Simulation summary

Within LAK on r2SCAN geometries, GaAlAs2 (space group P-4m2) in which O replaces 1.56% of the As atoms (3.4×10²⁰ cm⁻³) (ordered alloy, periodic array of neutral dopants, at the undoped r2SCAN lattice, site symmetry mm2, no spin-orbit coupling) (remark: not checked against measurements; another form is close in energy, and other methods may prefer it) is found to have a computed average energy of the lowest majority-spin dopant band in the gap above the VB edge of 0.83 eV, a computed lower edge of the lowest majority-spin in-gap impurity band relative to the VBM of 0.58 eV, a computed majority-spin lowest impurity band in the gap, top above the valence band maximum of 0.92 eV, an occupation of the lowest majority-spin impurity-derived band between the VBM and CBM of 100 %, a localization on O of the lowest majority-spin impurity band in the gap of 9 % and a projection onto O's neighbours of the lowest-lying spin-majority in-gap impurity band of 43 %.